First-principles data

[r2SCAN meta-GGA] pyrochlore Er2Hf2O7: bulk modulus = 188 GPa
[r2SCAN+rVV10] rhombohedral YScO2 [R-3m]: bulk modulus = 126 GPa